DFT results

Calculations on V3IrPt2 (space group Imma) with r2SCAN meta-GGA yield a plasma frequency ω_p of 3.95 eV, an RMS Fermi velocity of 3.74 ×10⁵ m/s, an interconnect figure of merit ρλ of 12.8 ×10⁻¹⁶ Ω m², a lowest free-carrier plasma energy of 3.12 eV, a largest principal plasma frequency of 4.49 eV and a product of resistivity and electron mean free path along the most favourable axis of 9.61 ×10⁻¹⁶ Ω m².